HfV2Se6 (C2/m) was studied in r²SCAN+rVV10, where its average partial charge on hafnium by Bader partitioning equals 2.01 e, its average partial charge on vanadium by Bader partitioning equals 1.41 e and its average partial charge on selenium by Bader partitioning equals -0.81 e. orthorhombic Cl7 K2 Rb1 Sn2 (Imm2, No. 44) was studied in r²SCAN+rVV10, where its average partial charge on rubidium by Bader partitioning equals 0.90 e, its average partial charge on potassium by Bader partitioning equals 0.85 e, its average partial charge on tin by Bader partitioning equals 1.29 e and its average partial charge on chlorine by Bader partitioning equals -0.74 e. monoclinic As2 O4 Sr1 (C2, No. 5) was studied in r²SCAN+rVV10, where its average partial charge on strontium by Bader partitioning equals 1.67 e, its average partial charge on arsenic by Bader partitioning equals 1.75 e and its average partial charge on oxygen by Bader partitioning equals -1.29 e. Within r²SCAN, orthorhombic Ag1 Cu2 La1 (Cmcm, No. 63) is found to have an average partial charge on lanthanum by Bader partitioning of 1.53 e, an average partial charge on copper by Bader partitioning of -0.41 e and an average partial charge on silver by Bader partitioning of -0.71 e. Within r²SCAN, antiperovskite lithium oxide bromide (Pm-3m, No. 221) is found to have an average partial charge on lithium by Bader partitioning of 0.89 e, an average partial charge on oxygen by Bader partitioning of -1.73 e and an average partial charge on bromine by Bader partitioning of -0.95 e. Within r²SCAN, SrAu2P (I-4m2) is found to have an average partial charge on strontium by Bader partitioning of 1.47 e, an average partial charge on gold by Bader partitioning of -0.56 e and an average partial charge on phosphorus by Bader partitioning of -0.35 e. tetragonal Al1 Pt2 Si1 Sr1 (I-4m2, No. 119) was studied in r²SCAN, where its average partial charge on strontium by Bader partitioning equals 1.42 e, its average partial charge on platinum by Bader partitioning equals -2.10 e, its average partial charge on aluminum by Bader partitioning equals 1.97 e and its average partial charge on silicon by Bader partitioning equals 0.82 e. Within r²SCAN, IrP2O7 (P-1) is found to have an average partial charge on iridium by Bader partitioning of 2.01 e, an average partial charge on phosphorus by Bader partitioning of 3.88 e and an average partial charge on oxygen by Bader partitioning of -1.40 e. monoclinic B4 F2 Nd4 O11 (C2/c, No. 15) was studied in r²SCAN, where its average partial charge on neodymium by Bader partitioning equals 2.31 e, its average partial charge on boron by Bader partitioning equals 2.42 e, its average partial charge on oxygen by Bader partitioning equals -1.57 e and its average partial charge on fluorine by Bader partitioning equals -0.84 e. monoclinic Cs1 F6 K2 W1 (P2_1/c, No. 14) was studied in r²SCAN+U, where its average partial charge on cesium by Bader partitioning equals 0.93 e, its average partial charge on potassium by Bader partitioning equals 0.90 e, its average partial charge on tungsten by Bader partitioning equals 2.19 e and its average partial charge on fluorine by Bader partitioning equals -0.82 e. Within r²SCAN+U, monoclinic Ca2 Co1 O6 Sb1 (P2_1/c, No. 14) is found to have an average partial charge on calcium by Bader partitioning of 1.61 e, an average partial charge on cobalt by Bader partitioning of 1.78 e, an average partial charge on antimony by Bader partitioning of 3.03 e and an average partial charge on oxygen by Bader partitioning of -1.34 e. tetragonal Ba2 Cu1 In7 (P-4m2, No. 115) was studied in r²SCAN, where its average partial charge on barium by Bader partitioning equals 1.25 e, its average partial charge on copper by Bader partitioning equals -0.37 e and its average partial charge on indium by Bader partitioning equals -0.30 e. Within r²SCAN, orthorhombic Mg2 N3 Pu1 (Pnma, No. 62) is found to have an average partial charge on magnesium by Bader partitioning of 1.71 e, an average partial charge on plutonium by Bader partitioning of 2.04 e and an average partial charge on nitrogen by Bader partitioning of -1.82 e. Within r²SCAN, tetragonal Cu2 Sr1 Zn4 (I4/mmm, No. 139) is found to have an average partial charge on strontium by Bader partitioning of 1.25 e, an average partial charge on copper by Bader partitioning of -0.21 e and an average partial charge on zinc by Bader partitioning of -0.21 e. Sr2ZrPt4Ga3 (P-4m2) was studied in r²SCAN, where its average partial charge on strontium by Bader partitioning equals 1.41 e, its average partial charge on zirconium by Bader partitioning equals 1.60 e, its average partial charge on platinum by Bader partitioning equals -1.34 e and its average partial charge on gallium by Bader partitioning equals 0.32 e. K4H3Cl (Cmmm) was studied in r²SCAN+rVV10, where its average partial charge on potassium by Bader partitioning equals 0.80 e, its average partial charge on hydrogen by Bader partitioning equals -0.78 e and its average partial charge on chlorine by Bader partitioning equals -0.85 e.